Simulation summary

Q: What does rev-vdW-DF2 give for the reaction Ru(dmbd)(CO)3* → Ru(CO)3* + dmbd* on Ru(0001) precovered with 0.6 dmbd per nm² (1.59 nm² cell, dmbd: 2,3-dimethylbutadiene) (remark: this method missed its lab check on clean surfaces' barriers; the clean surface's value is doubtful; DFT didn't follow the whole path)?
A: The change in transition-state energy from the clean surface, with both energies relative to the gas is 0.13 eV.